DFT results

| Formula | Space group | System | Method | Remark | Result |
|---|---|---|---|---|---|
| AlN(0001) with every top Al capped, three quarters by NH₂ and one quarter by NH₃ | - | one impact of a neutral 25 eV Ar atom, incident along the normal, on a line that passes 0.88 Å from H 0.5 Å above the top and 0.77 Å from H 0.3 Å above the top, slab at 0 K, at the moment of the greatest force on the projectile | r2SCAN molecular dynamics | the total energy wasn't well conserved; one trajectory, not a mean | E_kin of the projectile 11.19 eV |
| C at the Si site near the SiO₂/polar 4H-SiC interfaces, model no. 3 | - | 4H-SiC(0001)/a-SiO₂, Si face, interface 1, 4.1 Å into a-SiO₂, site coordinated by 4 O | hybrid DFT (HSE06) | one site in one model; shallow levels aren't counted; includes a wider rearrangement of the stack | stable charge state across the 4H-SiC band gap 0.00 e |
| RuSi | Pm-3m | Sc migration by the vacancy mechanism, on Si's site, paired with a vacancy of Si, rich limits set by the pure elements or spontaneous vacancies, ignoring other compounds | DFT (r2SCAN) | this method missed its lab check; diffusion in real samples may be far faster | Ru-rich activation energy for diffusion via equilibrium vacancies 3.56 eV; Si-rich activation energy for diffusion via equilibrium vacancies 3.83 eV |
| bimolecular gas-phase abstraction step NH₂ + Ga(CH₃)₃ → NH₃ + Ga(CH₂)(CH₃)₂ | - | - | PBE0-D3(BJ)//ωB97X-D3(BJ) | the same calculation in ωB97M-V missed its lab check on activation energies | doublet TS enthalpy relative to isolated reactants (T = 298 K) 1.4 kJ/mol |
| h-boron nitride | P6₃/mmc, no. 194 | Si substituting for B next to Be substituting for B, at the experimental lattice parameters, charge state 0 | DFT (r2SCAN) | such values missed their lab check, which had only other elements | initial-state B 1s core-level binding-energy shift relative to the perfect crystal (single atom 2.3 Å from the defect center, lower value of the 2 inequivalent sites at that distance) -0.49 eV; initial-state ΔEB(B 1s) w.r.t. perfect crystal (one atom at r = 2.3 Å from defect center, higher-valued of 2 site types at this r) -0.37 eV; ΔEB(B 1s) w.r.t. perfect bulk (initial-state approx., 1 atom, 2.8 Å from defect center) 1.00 eV; ΔEB(B 1s) w.r.t. perfect bulk (initial-state approx., 1 atom, 3.3 Å from defect center) -0.63 eV; initial-state B 1s core-level binding energy shift relative to pristine bulk for an atom 3.4 Å from the defect center (3rd highest value among 3 inequivalent site types at that distance) -0.72 eV; initial-state chemical shift of the boron 1s binding energy with respect to the defect-free host, averaged over 2 atoms 3.4 Å from the defect centre (2nd of 3 environments at that distance in descending order of value) 0.21 eV |
| Nb(110) surface carrying 3.3 adsorbed bromine atoms per nm², with no termination before adsorption | - | reaction HBr(g) → Br(surface) + 1/2 H2(g), 0.92 nm² slab cell | RPBE//r2SCAN+rVV10 | r2SCAN+rVV10 missed its lab check | average reaction energy from zero to this coverage -2.28 eV |
| scandium trialuminide | Pm3̄m, no. 221 | isolated 1.3 nm thick (110) slab, 9 atomic layers thick, Al-terminated top and bottom, top side covered with 4.2 ordered H adatoms per nm², current in the [11̄0] direction at 300 K | RPBE on rescaled r2SCAN geometries | not checked against measurements | ballistic conductance per unit width 7.81 G₀/nm; Sharvin conductance per unit area 0.460 ×10¹⁵ S/m²; ballistic G/A as a fraction of the bulk value 0.819; σ/σ_bulk (same constant τ) 0.499; ballistic conductance relative to the clean film along the same crystal direction 1.06 |
| bare monoclinic HfO2(-111) | - | C atom (in C3H7O; bonded to 3 H and C; one of 2 alike) of the adsorbed product of the step Ti(OiPr)4 → Ti(OiPr)3* + OiPr*, coverage 0.76 per nm² | HSE06 ΔSCF on r2SCAN+rVV10 geometries | not checked against measurements; the product may have lower forms | core-level C 1s binding-energy shift (relative to C bonded to 3 H and C in gaseous Ti(OiPr)4) -0.62 eV |